Simulation summary

crystal; system; theory; remark; result
H-terminated Si(111) (one H per surface Si atom); band of the symmetric Hf-Cl stretch of Cl bonded to Hf (one mode per cell) at the reacting site after the step Si-H* + HfCl4 → Si-HfCl3* + HCl, simulation cell of 1.2 nm²; DFT (PBEsol); "not checked against measurements; the product may have lower forms"; surface-normal component of the infrared intensity per cell 11 km/mol
AlN(10-10) fully covered with Al–NH2 and N–H groups (one adsorbate per top-layer Al or N); band of the N-H stretch of NH bonded to Al and Mo (one mode per cell) at the reacting site after the step N-H* + MoO2Cl2 → N-MoO2Cl* + HCl, simulation cell of 0.9 nm²; DFT (PBEsol); "not checked against measurements; the product may have lower forms; rough, from few k-points"; IIR per cell (in-plane, x + y) 41 km/mol
hydroxylated monoclinic HfO2(-111), with 2.3 terminal OH and 2.3 bridging OH per nm²; "band of the skeletal bend at C bonded to Mo and O (mixed with the skeletal bend at Mo bonded to five C and O; skeletal bend at O bonded to C and Hf; the highest in wavenumber of 3 such; 2 modes per cell) at the reacting site after the step Mo(CO)6 → Mo(CO)5* + CO, 1.3 nm² cell"; DFT (PBEsol); "not checked against measurements; the product may have lower forms"; surface-normal component of the infrared intensity per cell 1.3 km/mol
amorphous SiO2 surface with 4.1 OH groups per nm²; "band of the bend of OH bonded to Si (mixed with the Si-O stretch of OH bonded to Si; motion of the slab's own bonds; the 2nd highest in wavenumber of 3 such; one mode per cell) at the reacting site before the step O-H* + SiMe3Cl → O-SiMe3* + HCl, simulation cell of 1.5 nm²"; r2SCAN+rVV10; "not checked against measurements; one small patch, and a learned potential made the glass"; surface-normal component of the infrared intensity per cell 0.0 km/mol
β-Si3N4(0001) covered with NH2 (6.0 nm⁻²) and NH (6.0 nm⁻²); band of the scissor of NH2 bonded to Si (one mode per cell) at the reacting site after the step N-H* + SiMe3Cl → N-SiMe3* + HCl, simulation cell of 1.5 nm²; rev-vdW-DF2; "not checked against measurements; the product may have lower forms"; surface-normal component of the infrared intensity per cell 16 km/mol
hydroxylated α-Al2O3(0001), with 15.3 bridging OH per nm²; band of the symmetric C-H stretch of CH3 bonded to Si (2 modes per cell) at the reacting site after the step O-H* + SiMe2(NMe2)2 → O-SiMe2(NMe2)* + HNMe2, 1.4 nm² cell; rev-vdW-DF2; "not checked against measurements; the product may have lower forms"; surface-normal component of the infrared intensity per cell 4.6 km/mol
Ge(100)-(2×1) surface made up of H–Ge–Ge–OH dimers with all OH groups on one side of the row; band of the antisymmetric deformation of CH3 bonded to Si (6 modes per cell) at the reacting site after the step O-H* + SiMe3(NMe2) → O-SiMe3* + HNMe2, simulation cell of 1.3 nm²; DFT (PBEsol); "not checked against measurements; the product may have lower forms"; surface-normal component of the infrared intensity per cell 6.2 km/mol